formula; symmetry; system; theory; ⁶⁹Ga nuclear quadrupole coupling eQV_zz/h [MHz]; spin density integrated over the atom's Voronoi cell [electrons]
wurtzite gallium mononitride; -; (V(Ga) + Si(Ga)) complex, charge -1, spin 1/2, about C1 symmetry, nucleus: Ga with 4 N at 1.92 to 1.95 Å, 1.93 Å from the atom with the most spin; DD-PBE0 on HSE06 geometries; -12.3; -0.002
β-gallia; C2/m, #12; (V(Ga) + Ge(Ga)) complex, charge 0, spin 1, on the Ga site with 4 O at a mean 1.84 Å and the Ga site with 4 O at a mean 1.84 Å, about C2h symmetry, nucleus: Ga with 4 O at 1.83 to 1.86 Å, 4.28 Å from the atom with the most spin, mean of 2 alike; r²SCAN on HSE06 geometries; 15.0; 0.000